- interstitial S in the subsurface of Si-terminated tetragonal MoSi₂(112), 1.2 S atoms/nm², most stable site up to 2.15 Å deep: rev-vdW-DF2 (remark: this method missed its lab check on pure metals; metastable, as a structure with a displaced host atom lies over 1 eV lower) absorption energy (S referenced to gas-phase H₂S − H₂, negative = exothermic) 3.52 eV, energy relative to adsorbed S 4.91 eV
- HCOO adsorbed on Ir(111) precovered with 13.6 F per nm², 1.03 nm² cell: RPBE//rev-vdW-DF2 (remark: the same calculation in rev-vdW-DF2 missed its lab check on clean surfaces) ΔE_form with H₂O, CH₄ and H₂ gases as the energy reference 1.84 eV, adsorption energy penalty vs. the clean surface (positive = weaker binding) -0.19 eV